Relaxed structures from a DFT study of a Ga dangling bond (backed by three As) near the interface of HfO2 on GaAs(110)

They can include metastable forms and reference structures, such as a clean host or a free molecule. Learned potentials proposed many of the starting structures, and made any amorphous part.

A reaction's end (As48Ga48H6Hf39NO78, net moment 1 μB), relaxed in r2SCAN:
220
Lattice="11.3358 0 0 0 12.0234 0 -0.0142 0.5917 27.5038" pbc="T T T"
As 7.09 0.114 0.015
Ga 8.227 2.292 0.083
As 1.448 0.041 0.164
As 6.919 4.396 0.286
As 1.318 4.048 0.449
Ga 2.836 2.116 0.482
Ga 8.72 10.359 0.47
Ga 8.521 6.187 0.639
Ga 2.735 10.012 0.609
As 1.272 8.045 0.725
As 7.341 8.323 0.655
Ga 2.636 6.024 0.814
Ga 5.877 0.181 2.211
As 9.837 2.181 2.178
Ga 0.045 0.241 2.407
As 4.334 2.125 2.438
Ga 5.699 4.188 2.424
As 4.352 10.226 2.405
Ga 11.321 4.089 2.484
As 4.336 6.206 2.512
Ga 5.733 8.226 2.525
As 9.995 10.252 2.541
As 9.961 6.137 2.577
Ga 11.272 8.191 2.712
Ga 8.544 2.145 4.308
As 1.461 0.21 4.427
As 7.103 0.164 4.36
As 7.106 4.14 4.432
As 1.483 4.154 4.424
Ga 2.891 10.23 4.42
Ga 2.937 2.165 4.461
Ga 8.497 6.146 4.525
Ga 2.878 6.186 4.499
As 7.136 8.189 4.511
Ga 8.526 10.22 4.505
As 1.485 8.204 4.565
As 9.948 2.178 6.344
Ga 5.707 0.169 6.385
Ga 0.048 4.171 6.414
As 4.273 10.204 6.442
Ga 0.038 0.186 6.459
As 4.293 2.164 6.484
Ga 5.703 4.165 6.456
As 4.3 6.18 6.493
As 9.958 6.175 6.481
Ga 0.036 8.189 6.542
Ga 5.695 8.203 6.488
As 9.967 10.197 6.49
Ga 8.53 2.179 8.363
As 1.476 4.184 8.395
As 7.131 12.182 8.374
Ga 2.861 2.161 8.482
As 7.106 4.176 8.459
Ga 2.885 6.188 8.508
Ga 8.524 6.184 8.474
As 1.463 8.18 8.522
As 7.111 8.2 8.483
Ga 2.851 10.209 8.459
Ga 8.559 10.185 8.505
As 1.425 12.2 8.495
As 9.986 2.2 10.342
Ga 0.073 4.196 10.377
Ga 5.688 12.188 10.351
As 4.252 2.151 10.491
Ga 5.642 4.173 10.452
As 4.275 6.204 10.531
As 9.941 6.169 10.464
Ga 0.063 8.139 10.54
Ga 5.66 8.232 10.467
As 4.213 10.215 10.478
As 10.006 10.157 10.512
Ga 0.031 12.205 10.549
As 7.283 12.184 12.216
Ga 8.502 2.276 12.26
As 1.528 4.169 12.339
As 7.035 4.189 12.448
Ga 8.391 6.209 12.37
As 7.034 8.228 12.467
Ga 8.576 10.122 12.502
Ga 2.742 10.206 12.502
Ga 2.911 2.128 12.588
As 1.462 8.11 12.575
As 1.37 12.228 12.643
Ga 2.979 6.141 12.662
Ga 5.665 12.106 13.932
As 10.022 2.334 14.211
Ga -0.008 4.495 14.157
As 9.671 6.234 14.418
Ga 11.179 8.189 14.419
As 4.157 10.227 14.414
Ga 5.691 4.16 14.538
Ga 5.65 8.246 14.519
As 4.337 2.064 14.568
Ga 11.127 12.224 14.637
As 9.798 10.189 14.675
As 4.302 6.184 14.758
H 8.968 2.394 15.299
O 1.173 5.062 15.42
O 6.482 11.694 15.589
H 6.601 8.48 15.734
O 7.014 4.126 15.96
O 0.398 8.021 16.313
O 0.081 0.725 16.515
Hf 4.355 11.941 16.621
Hf 8.317 5.62 16.744
Hf 1.552 6.255 16.837
O 8.652 7.893 17.209
O 9.041 3.823 17.318
Hf 10.229 9.066 17.324
O 6.515 6.3 17.437
Hf 7.216 11.618 17.378
O 3.077 1.205 17.479
O 5.841 1.204 17.47
O 2.72 10.766 17.477
Hf 10.38 2.346 17.641
Hf 6.901 2.879 17.642
O 3.219 7.497 17.63
O 8.527 1.313 17.705
O 2.868 4.927 17.729
O 5.071 3.797 17.828
O 5.361 10.519 17.767
O 8.958 10.653 17.794
O 0.2 5.533 18.033
Hf 4.619 5.945 18.024
Hf 1.293 12.211 18.07
O 1.076 2.482 18.201
Hf 3.215 3.029 18.406
Hf 3.686 9.304 18.477
O 8.708 5.963 18.749
O 0.042 10.445 18.67
Hf 7.405 7.576 18.93
O 10.637 7.949 19.043
O 10.809 0.954 19.128
O 5.26 7.76 19.23
O 7.237 11.792 19.479
Hf 10.546 5.945 19.648
Hf 9.317 11.71 19.567
O 7.095 3.242 19.673
O 10.398 3.477 19.656
O 2.134 9.092 19.855
O 7.676 9.277 19.891
O 1.929 0.693 20.002
O 4.865 5.222 19.997
O 4.326 2.159 20.073
O 2.242 3.761 20.059
O 4.192 10.366 20.216
Hf 0.7 2.433 20.42
Hf 0.151 9.18 20.363
Hf 6.258 10.492 20.641
O 7.223 6.811 20.817
O 8.893 1.262 20.933
Hf 8.742 3.403 20.892
O 0.662 6.386 21.05
Hf 5.473 3.455 21.075
O 10.1 10.622 21.071
O 9.39 5.287 21.219
Hf 3.461 0.611 21.301
Hf 5.229 6.804 21.252
O 3.263 7.084 21.44
Hf 2.288 5.154 21.578
O 5.409 12.119 21.614
O 10.033 8.044 21.657
Hf 3.114 9.187 21.747
O 5.285 8.834 21.867
O 0.127 1.282 22.045
O 0.862 3.708 22.101
O 7.204 4.325 22.124
O 1.12 8.945 22.227
O 4.08 4.301 22.315
O 7.505 10.846 22.345
O 2.887 1.89 22.639
Hf 8.169 6.263 22.563
O 3.08 11.058 22.618
Hf 9.171 9.566 22.712
Hf 9.63 0.889 22.811
O 5.891 2.307 22.789
O 9.316 2.983 22.811
Hf 0.201 7.253 23.037
O 5.845 6.507 23.177
O 7.732 8.257 23.325
O 1.774 5.906 23.385
Hf 6.23 12.251 23.413
O 9.983 6.086 23.6
Hf 0.896 2.409 23.707
O 10.007 11.14 23.758
O 3.534 8.746 23.905
Hf 5.789 8.664 23.904
O 7.898 1.122 24.029
Hf 7.609 3.169 23.983
Hf 4.196 2.978 24.2
O 10.256 8.626 24.166
O 5.506 10.59 24.33
O 4.579 0.904 24.529
O 7.82 5.35 24.459
O 1.612 12.43 24.484
O 10.651 1.458 24.591
Hf 3.344 11.394 24.67
O 2.308 3.252 24.826
O 0.118 4.272 24.909
O 3.982 5.026 24.885
O 5.987 3.613 24.999
Hf 5.808 5.711 25.146
O 0.864 7.281 25.165
Hf 1.979 5.256 25.287
O 1.011 9.901 25.326
Hf 11.263 11.671 25.312
Hf 9.768 5.136 25.371
O 5.678 7.644 25.564
Hf 2.577 8.494 25.628
O 8.806 3.385 25.778
Hf 10.751 8.589 26.061
O 3.09 6.759 26.449
O 3.488 10.168 26.357
H 2.768 12.506 26.514
N 4.184 2.665 26.596
O 9.736 6.826 26.576
O 10.015 10.442 26.582
H 4.66 1.768 26.712
H 4.89 3.326 26.913
H 6.422 8.856 26.965

A reaction's end (As48Ga48H6Hf39NO78, net moment 1 μB), relaxed in r2SCAN:
220
Lattice="11.3358 0 0 0 12.0234 0 -0.0142 0.5917 27.5038" pbc="T T T"
As 7.188 0.209 0.086
Ga 8.51 2.355 0.128
As 6.897 4.336 0.252
As 1.2 0.061 0.39
As 1.334 4.04 0.46
Ga 8.715 10.369 0.512
Ga 8.486 6.149 0.603
Ga 2.67 10.136 0.604
As 1.3 8.063 0.729
As 7.347 8.324 0.654
Ga 2.669 2.013 0.806
Ga 2.659 6.021 0.822
Ga 5.937 0.185 2.269
As 9.861 2.141 2.383
Ga 5.708 4.185 2.417
As 4.339 10.255 2.393
Ga 0.009 0.19 2.526
Ga 11.319 4.066 2.525
As 4.35 6.21 2.529
Ga 5.723 8.246 2.517
As 4.351 2.114 2.57
As 9.941 6.111 2.554
As 9.965 10.21 2.6
Ga 11.261 8.163 2.72
As 7.12 0.166 4.43
Ga 8.567 2.151 4.442
Ga 2.901 10.222 4.438
As 1.468 0.187 4.499
As 7.103 4.131 4.451
As 1.491 4.163 4.458
Ga 8.489 6.142 4.52
Ga 2.89 6.186 4.522
As 7.115 8.182 4.521
Ga 2.92 2.16 4.559
As 1.485 8.195 4.573
Ga 8.512 10.197 4.552
Ga 5.703 0.157 6.424
Ga 0.047 4.177 6.442
Ga 0.038 0.178 6.51
As 9.96 2.18 6.456
Ga 5.703 4.168 6.471
As 4.301 6.178 6.524
As 9.95 6.176 6.483
Ga 5.697 8.192 6.51
As 4.276 10.189 6.467
As 9.966 10.189 6.526
As 4.302 2.16 6.55
Ga 0.036 8.184 6.552
Ga 8.531 2.178 8.437
As 1.478 4.188 8.421
As 7.135 12.178 8.408
Ga 2.855 2.161 8.524
As 7.108 4.176 8.477
Ga 2.885 6.188 8.533
Ga 8.526 6.181 8.481
As 1.462 8.176 8.535
As 7.116 8.196 8.502
Ga 2.851 10.201 8.477
Ga 8.56 10.181 8.533
As 1.431 12.194 8.534
As 9.993 2.2 10.399
Ga 0.074 4.198 10.395
Ga 5.686 12.186 10.37
As 4.256 2.152 10.52
Ga 5.64 4.178 10.457
As 9.945 6.17 10.471
Ga 0.065 8.138 10.549
Ga 5.662 8.23 10.478
As 4.217 10.211 10.493
As 10.01 10.156 10.536
As 4.275 6.207 10.556
Ga 0.035 12.201 10.576
As 7.284 12.187 12.233
Ga 8.502 2.278 12.298
As 1.536 4.168 12.35
As 7.042 4.196 12.444
Ga 8.394 6.217 12.369
As 7.037 8.232 12.475
Ga 8.574 10.125 12.511
Ga 2.748 10.2 12.508
Ga 2.916 2.131 12.606
As 1.463 8.111 12.585
Ga 2.977 6.144 12.681
As 1.383 12.224 12.659
Ga 5.662 12.104 13.939
As 10.034 2.337 14.233
Ga -0.006 4.501 14.154
As 9.68 6.243 14.413
Ga 11.175 8.205 14.416
As 4.156 10.224 14.424
Ga 5.697 4.168 14.51
Ga 5.665 8.259 14.527
As 4.346 2.074 14.581
Ga 11.132 12.216 14.622
As 9.79 10.194 14.682
As 4.323 6.191 14.77
H 8.998 2.375 15.338
O 1.184 5.084 15.403
O 6.482 11.68 15.591
H 6.604 8.503 15.749
O 7.031 4.136 15.927
O 0.395 8.041 16.316
O 0.073 0.708 16.505
Hf 4.36 11.94 16.617
Hf 8.328 5.629 16.723
Hf 1.544 6.28 16.817
O 8.656 7.891 17.198
O 9.062 3.835 17.297
Hf 10.222 9.076 17.326
O 6.524 6.315 17.394
Hf 7.231 11.626 17.375
O 3.062 1.199 17.455
O 5.84 1.202 17.458
O 2.713 10.761 17.466
O 8.514 1.326 17.642
Hf 10.377 2.336 17.613
Hf 6.914 2.874 17.571
O 3.212 7.508 17.602
O 2.869 4.942 17.693
O 5.077 3.788 17.817
O 5.362 10.529 17.785
O 8.978 10.677 17.791
Hf 4.625 5.968 17.949
O 0.199 5.546 18.012
Hf 1.282 12.196 18.048
O 1.064 2.482 18.178
Hf 3.178 3.043 18.347
Hf 3.686 9.304 18.459
O 8.685 5.953 18.743
O 0.039 10.432 18.691
Hf 7.396 7.579 18.912
O 10.794 0.954 19.114
O 10.595 7.945 19.052
O 5.262 7.789 19.197
O 7.255 11.809 19.477
O 7.162 3.22 19.603
Hf 10.521 5.936 19.618
Hf 9.329 11.692 19.596
O 10.418 3.49 19.659
O 2.123 9.071 19.842
O 7.693 9.296 19.83
O 4.948 5.267 19.906
O 1.91 0.689 19.969
O 4.31 2.164 19.989
O 2.225 3.778 20.028
O 4.172 10.366 20.197
Hf 0.708 2.427 20.428
Hf 0.14 9.146 20.373
Hf 6.258 10.474 20.595
O 7.228 6.865 20.824
O 8.934 1.258 20.948
Hf 8.772 3.411 20.891
Hf 5.529 3.483 20.852
O 0.638 6.43 21.015
O 10.116 10.604 21.096
Hf 3.474 0.615 21.208
O 9.403 5.302 21.22
Hf 5.231 6.787 21.252
O 3.261 7.084 21.416
Hf 2.208 5.202 21.521
O 5.403 12.104 21.546
O 10 8.039 21.707
Hf 3.099 9.176 21.711
O 5.261 8.832 21.859
O 0.16 1.298 22.083
O 0.865 3.721 22.108
O 4.107 4.369 22.14
O 7.196 4.367 22.056
O 1.117 8.924 22.226
O 7.493 10.834 22.306
O 2.848 1.929 22.515
O 3.004 11.087 22.517
O 5.861 2.339 22.597
Hf 8.179 6.292 22.565
Hf 9.174 9.596 22.75
Hf 9.655 0.918 22.848
O 9.306 2.999 22.797
Hf 0.169 7.261 23.08
O 5.833 6.539 23.169
Hf 6.218 12.285 23.34
O 1.754 5.902 23.365
O 7.73 8.282 23.355
O 9.983 6.046 23.632
Hf 0.942 2.431 23.746
Hf 4.204 3.113 23.79
O 10.006 11.163 23.809
Hf 7.562 3.219 23.929
Hf 5.791 8.668 23.888
O 3.496 8.895 23.942
O 7.862 1.159 23.962
O 10.247 8.618 24.193
O 5.518 10.626 24.278
O 4.528 0.958 24.384
O 7.753 5.371 24.448
Hf 3.388 11.334 24.506
O 10.713 1.458 24.602
O 3.986 5.073 24.717
O 1.726 12.455 24.682
O 2.469 3.196 24.845
O 5.859 3.529 24.942
O 0.199 4.213 24.903
Hf 5.802 5.713 25.184
O 0.883 7.285 25.173
Hf 2.029 5.264 25.271
O 0.965 9.889 25.329
Hf 9.79 5.034 25.386
Hf 11.292 11.674 25.394
O 5.637 7.65 25.546
O 8.778 3.342 25.553
Hf 2.551 8.548 25.689
H 3.619 1.922 26.076
Hf 10.72 8.565 26.098
O 3.411 10.335 26.319
O 3.101 6.754 26.423
O 9.706 6.801 26.55
O 10.022 10.435 26.616
H 4.706 2.993 26.688
N 4.077 2.225 26.928
H 6.421 8.912 26.968
H 4.704 1.468 27.216

A reaction's end (As48Ga48H6Hf39NO78, net moment 1 μB), relaxed in r2SCAN:
220
Lattice="11.3358 0 0 0 12.0234 0 -0.0142 0.5917 27.5038" pbc="T T T"
As 7.102 0.117 0.031
Ga 8.237 2.297 0.095
As 6.908 4.389 0.305
As 1.231 12.029 0.319
As 1.229 3.97 0.391
Ga 2.721 1.966 0.483
Ga 8.72 10.355 0.483
H 3.639 4.37 0.594
Ga 8.515 6.17 0.644
As 7.339 8.316 0.647
Ga 2.662 10.059 0.596
As 1.34 7.95 0.729
Ga 2.798 5.873 0.764
Ga 5.86 0.197 2.221
As 9.834 2.172 2.202
Ga 0.015 0.21 2.423
As 4.288 2.128 2.425
Ga 5.67 4.198 2.438
As 4.322 10.25 2.38
Ga 11.318 4.089 2.503
Ga 5.736 8.274 2.528
As 9.961 6.136 2.577
As 4.362 6.252 2.58
As 9.979 10.222 2.559
Ga 11.292 8.178 2.693
Ga 8.536 2.154 4.323
As 1.441 0.209 4.437
As 7.1 0.165 4.361
As 7.096 4.137 4.439
As 1.49 4.161 4.43
Ga 2.886 10.243 4.417
Ga 2.927 2.156 4.466
Ga 8.486 6.147 4.522
Ga 2.868 6.205 4.53
As 7.13 8.197 4.519
Ga 8.524 10.215 4.517
As 1.479 8.217 4.569
Ga 5.707 0.171 6.385
As 9.946 2.182 6.354
Ga 0.042 4.178 6.415
As 4.27 10.209 6.44
Ga 0.036 0.19 6.47
As 4.291 2.165 6.485
Ga 5.7 4.167 6.463
As 4.299 6.182 6.515
As 9.951 6.181 6.478
Ga 0.027 8.196 6.545
Ga 5.688 8.206 6.494
As 9.961 10.204 6.502
Ga 8.53 2.184 8.371
As 1.474 4.188 8.395
As 7.131 12.186 8.375
Ga 2.858 2.164 8.482
As 7.105 4.179 8.463
Ga 2.883 6.191 8.524
Ga 8.523 6.188 8.474
As 1.462 8.183 8.522
As 7.109 8.204 8.485
Ga 2.85 10.212 8.458
Ga 8.557 10.189 8.514
As 1.425 12.203 8.5
As 9.992 2.203 10.346
Ga 5.686 12.194 10.348
Ga 0.076 4.2 10.379
As 4.25 2.156 10.489
Ga 5.641 4.177 10.453
As 4.274 6.208 10.546
As 9.945 6.174 10.461
Ga 0.068 8.143 10.545
Ga 5.658 8.236 10.468
As 4.214 10.219 10.476
As 10.01 10.16 10.516
Ga 0.034 12.206 10.554
As 7.288 12.189 12.207
Ga 8.511 2.278 12.264
As 1.533 4.171 12.341
As 7.044 4.189 12.44
Ga 8.393 6.213 12.364
As 7.039 8.234 12.461
Ga 8.578 10.129 12.5
Ga 2.75 10.211 12.505
Ga 2.912 2.128 12.586
As 1.467 8.117 12.583
As 1.371 12.229 12.649
Ga 2.979 6.144 12.68
Ga 5.68 12.108 13.93
As 10.03 2.341 14.221
Ga -0.003 4.508 14.157
As 9.674 6.243 14.409
Ga 11.171 8.205 14.419
As 4.169 10.232 14.414
Ga 5.713 4.152 14.53
Ga 5.667 8.256 14.516
As 4.348 2.064 14.557
Ga 11.127 12.225 14.644
As 9.788 10.197 14.677
As 4.336 6.179 14.759
H 8.972 2.398 15.306
O 1.184 5.093 15.409
O 6.514 11.719 15.578
H 6.618 8.509 15.726
O 7.042 4.108 15.936
O 0.372 8.036 16.316
O 0.082 0.727 16.527
Hf 4.345 11.967 16.609
Hf 8.324 5.626 16.733
Hf 1.517 6.278 16.844
O 8.641 7.874 17.218
O 9.036 3.82 17.323
O 6.522 6.308 17.349
Hf 10.19 9.062 17.331
Hf 7.197 11.603 17.383
O 3.072 1.235 17.47
O 5.844 1.194 17.482
O 2.714 10.799 17.468
Hf 10.371 2.351 17.634
Hf 6.894 2.881 17.628
O 3.18 7.521 17.567
O 8.54 1.302 17.734
O 5.049 3.765 17.725
O 2.842 4.955 17.743
O 5.352 10.523 17.725
O 8.943 10.651 17.796
Hf 4.619 5.97 17.919
O 0.149 5.545 18.02
Hf 1.3 12.233 18.079
O 1.069 2.51 18.196
Hf 3.207 3.06 18.387
Hf 3.688 9.3 18.436
O 0.002 10.488 18.696
O 8.659 5.947 18.761
Hf 7.329 7.534 18.944
O 10.619 7.965 19.053
O 10.825 0.988 19.15
O 5.219 7.743 19.151
O 7.243 11.777 19.499
Hf 10.497 5.959 19.638
Hf 9.33 11.729 19.552
O 7.109 3.23 19.671
O 10.391 3.51 19.667
O 5.075 5.222 19.796
O 2.11 9.148 19.814
O 7.643 9.247 19.852
O 1.962 0.75 20.011
O 4.333 2.208 20.065
O 2.237 3.773 20.066
O 4.241 10.299 20.177
Hf 0.688 2.459 20.413
Hf 0.132 9.205 20.366
Hf 6.268 10.459 20.64
Hf 8.75 3.405 20.912
O 7.147 6.817 20.854
O 8.927 1.276 20.957
Hf 5.502 3.505 21.032
O 0.613 6.417 21.041
O 10.084 10.651 21.09
O 9.355 5.31 21.224
Hf 3.473 0.734 21.329
Hf 5.134 6.641 21.284
O 3.202 7.123 21.301
Hf 2.217 5.213 21.534
O 5.391 12.123 21.6
O 10.02 8.084 21.677
Hf 3.122 9.192 21.667
O 5.239 8.755 21.881
O 4.202 4.714 22.018
O 0.193 1.3 22.074
O 0.84 3.742 22.103
O 7.202 4.296 22.139
O 1.123 8.95 22.208
O 7.497 10.832 22.337
O 3.027 11.103 22.497
Hf 8.133 6.279 22.571
O 2.946 2.026 22.706
Hf 9.178 9.6 22.744
Hf 9.686 0.906 22.83
O 5.799 2.348 22.845
O 9.331 2.996 22.843
Hf 0.178 7.288 23.05
O 5.866 6.493 23.213
O 1.798 5.949 23.366
O 7.741 8.268 23.35
Hf 6.244 12.24 23.385
O 9.962 6.101 23.596
Hf 0.912 2.489 23.725
O 10.032 11.161 23.794
Hf 5.799 8.614 23.88
O 3.47 8.913 23.937
O 7.904 1.128 23.995
Hf 7.587 3.167 23.993
O 10.244 8.63 24.191
O 5.55 10.553 24.273
Hf 4.214 2.826 24.409
O 7.802 5.332 24.471
Hf 3.379 11.222 24.518
O 4.589 0.78 24.553
O 10.728 1.461 24.602
O 1.749 12.392 24.667
O 0.139 4.283 24.847
O 4 4.947 24.797
O 2.311 3.229 24.936
O 6.007 3.552 25.121
Hf 2.008 5.267 25.249
Hf 5.796 5.68 25.175
O 0.853 7.277 25.162
O 0.967 9.869 25.346
Hf 9.772 5.127 25.353
Hf 11.32 11.683 25.377
O 5.621 7.617 25.56
Hf 2.537 8.512 25.675
O 8.825 3.378 25.779
Hf 10.732 8.583 26.089
O 3.427 10.257 26.341
O 3.095 6.734 26.364
O 9.726 6.799 26.574
O 10.02 10.438 26.605
N 4.154 2.446 26.658
H 4.597 1.536 26.797
H 4.86 3.085 27.023
H 6.419 8.85 26.957

A reaction's end (As48Ga48H6Hf39NO78, net moment 1 μB), relaxed in HSE06:
220
Lattice="11.3358 0 0 0 12.0234 0 -0.0142 0.5917 27.5038" pbc="T T T"
As 7.196 0.21 0.096
Ga 8.515 2.36 0.141
As 6.896 4.332 0.254
As 1.204 0.055 0.388
As 1.337 4.031 0.461
Ga 8.716 10.36 0.505
Ga 8.494 6.138 0.602
Ga 2.673 10.131 0.6
As 1.301 8.057 0.731
As 7.347 8.311 0.654
Ga 2.679 2.005 0.795
Ga 2.663 6.013 0.817
Ga 5.943 0.18 2.273
As 9.862 2.134 2.385
Ga 5.704 4.179 2.416
As 4.342 10.252 2.393
Ga 0.011 0.184 2.523
Ga 11.322 4.058 2.523
As 4.35 6.207 2.53
Ga 5.724 8.242 2.517
As 4.353 2.106 2.57
As 9.946 6.103 2.555
As 9.964 10.204 2.595
Ga 11.26 8.158 2.724
As 7.122 0.16 4.433
Ga 8.568 2.146 4.444
As 7.103 4.125 4.449
Ga 2.904 10.219 4.435
As 1.469 0.183 4.499
As 1.494 4.158 4.456
Ga 8.49 6.136 4.519
Ga 2.891 6.181 4.522
As 7.118 8.177 4.521
Ga 2.922 2.155 4.559
As 1.489 8.193 4.572
Ga 8.515 10.192 4.552
Ga 5.704 0.152 6.425
Ga 0.05 4.174 6.44
Ga 0.04 0.174 6.51
As 9.962 2.176 6.457
Ga 5.706 4.163 6.471
As 4.302 6.173 6.523
As 9.953 6.172 6.482
Ga 5.699 8.188 6.508
As 4.277 10.184 6.466
As 9.968 10.185 6.525
As 4.303 2.156 6.551
Ga 0.038 8.18 6.551
Ga 8.532 2.175 8.437
As 1.481 4.184 8.419
As 7.137 12.174 8.408
Ga 2.857 2.157 8.525
As 7.109 4.173 8.478
Ga 2.888 6.185 8.532
Ga 8.528 6.178 8.479
As 1.465 8.173 8.534
As 7.118 8.194 8.501
Ga 2.853 10.199 8.476
Ga 8.563 10.178 8.533
As 1.431 12.191 8.535
As 9.996 2.199 10.398
Ga 0.077 4.197 10.393
Ga 5.688 12.183 10.37
As 4.258 2.149 10.521
Ga 5.64 4.176 10.457
As 9.947 6.168 10.47
Ga 0.068 8.135 10.548
Ga 5.663 8.229 10.476
As 4.217 10.21 10.494
As 10.014 10.152 10.535
As 4.277 6.206 10.556
Ga 0.036 12.199 10.578
As 7.296 12.184 12.226
Ga 8.502 2.281 12.295
As 1.542 4.168 12.347
As 7.04 4.197 12.447
Ga 8.395 6.216 12.367
As 7.038 8.23 12.473
Ga 8.579 10.119 12.511
Ga 2.747 10.2 12.508
Ga 2.917 2.127 12.605
As 1.465 8.109 12.584
Ga 2.98 6.143 12.679
As 1.382 12.224 12.662
Ga 5.676 12.098 13.934
As 10.037 2.345 14.226
Ga 0.002 4.507 14.154
As 9.684 6.247 14.408
Ga 11.182 8.208 14.419
As 4.162 10.228 14.42
Ga 5.697 4.166 14.517
Ga 5.665 8.258 14.524
As 4.357 2.064 14.572
Ga 11.133 12.226 14.624
As 9.796 10.197 14.679
As 4.321 6.19 14.768
H 9.009 2.389 15.339
O 1.177 5.085 15.414
O 6.466 11.683 15.601
H 6.613 8.494 15.746
O 7.023 4.137 15.938
O 0.393 8.047 16.317
O 0.072 0.725 16.504
Hf 4.357 11.95 16.615
Hf 8.324 5.627 16.722
Hf 1.549 6.287 16.818
O 8.652 7.889 17.197
O 9.052 3.831 17.299
Hf 10.214 9.076 17.327
O 3.057 1.212 17.449
O 6.525 6.314 17.402
Hf 7.221 11.624 17.382
O 5.841 1.202 17.462
O 2.714 10.777 17.469
Hf 10.372 2.337 17.616
Hf 6.91 2.873 17.58
O 3.214 7.512 17.606
O 8.512 1.325 17.651
O 2.874 4.947 17.69
O 5.075 3.791 17.831
O 5.352 10.534 17.781
O 8.969 10.674 17.791
O 0.212 5.568 18.026
Hf 4.624 5.968 17.953
Hf 1.283 12.214 18.048
O 1.061 2.483 18.183
Hf 3.173 3.05 18.35
Hf 3.681 9.313 18.458
O 8.689 5.954 18.735
O 0.024 10.441 18.691
Hf 7.396 7.574 18.909
O 10.798 0.96 19.111
O 10.59 7.954 19.056
O 5.259 7.781 19.197
O 7.259 11.801 19.479
O 7.156 3.219 19.61
Hf 10.52 5.943 19.621
Hf 9.331 11.7 19.588
O 10.415 3.492 19.659
O 2.118 9.088 19.844
O 7.668 9.29 19.825
O 4.937 5.27 19.913
O 1.912 0.701 19.968
O 4.302 2.172 19.995
O 2.217 3.786 20.025
O 4.176 10.358 20.195
Hf 0.705 2.433 20.426
Hf 0.133 9.158 20.374
Hf 6.256 10.474 20.602
O 7.224 6.86 20.821
O 8.941 1.26 20.946
Hf 8.768 3.414 20.89
Hf 5.522 3.488 20.858
O 0.632 6.421 21.023
O 10.103 10.606 21.091
Hf 3.473 0.622 21.211
O 9.392 5.306 21.216
Hf 5.23 6.802 21.24
O 3.26 7.087 21.415
Hf 2.209 5.201 21.527
O 5.398 12.106 21.546
O 10.007 8.052 21.704
Hf 3.092 9.177 21.711
O 5.253 8.836 21.861
O 0.158 1.308 22.081
O 0.878 3.716 22.11
O 4.1 4.36 22.144
O 7.191 4.361 22.055
O 1.114 8.924 22.22
O 7.482 10.829 22.311
O 2.848 1.925 22.525
O 3.006 11.09 22.509
O 5.852 2.339 22.602
Hf 8.169 6.289 22.566
Hf 9.171 9.599 22.749
O 9.294 2.999 22.794
Hf 9.655 0.928 22.85
Hf 0.16 7.26 23.074
O 5.833 6.547 23.161
O 7.727 8.283 23.347
Hf 6.213 12.288 23.339
O 1.749 5.909 23.364
O 9.971 6.053 23.634
Hf 0.951 2.423 23.744
Hf 4.2 3.109 23.795
O 9.999 11.168 23.803
Hf 7.559 3.219 23.932
Hf 5.791 8.671 23.884
O 3.49 8.917 23.948
O 7.857 1.161 23.954
O 10.244 8.622 24.188
O 5.514 10.629 24.276
O 4.526 0.954 24.387
O 7.746 5.368 24.444
Hf 3.39 11.324 24.502
O 10.72 1.454 24.596
O 3.981 5.071 24.715
O 1.722 12.439 24.679
O 2.466 3.197 24.848
O 5.856 3.539 24.938
O 0.198 4.221 24.903
Hf 5.795 5.715 25.171
O 0.877 7.289 25.17
Hf 2.023 5.261 25.266
O 0.955 9.882 25.338
Hf 9.788 5.033 25.386
Hf 11.29 11.67 25.389
O 8.776 3.347 25.547
O 5.641 7.651 25.535
Hf 2.539 8.547 25.692
H 3.689 1.886 26.085
Hf 10.718 8.563 26.091
O 3.403 10.332 26.316
O 3.092 6.753 26.418
O 9.703 6.802 26.548
O 10.017 10.433 26.61
H 4.714 3.013 26.693
N 4.11 2.23 26.938
H 6.425 8.878 26.967
H 4.76 1.506 27.255
